{"formula": "Hf2ZrTiS8", "sg": "P2/m", "xc": "rev-vdW-DF2", "remark": "doubtful: it includes the strain energy of another functional's geometry", "ΔH_mix relative to HfZrS4 (P-3m1) and HfTiS4 (P-3m1) [meV per atom]": 2.567}
{"formula": "Hf4Zr3TiS16", "sg": "P-3m1", "xc": "rev-vdW-DF2", "remark": "doubtful: it includes the strain energy of another functional's geometry", "ΔH_mix relative to HfZrS4 (P-3m1) and HfTiS4 (P-3m1) [meV per atom]": 2.044}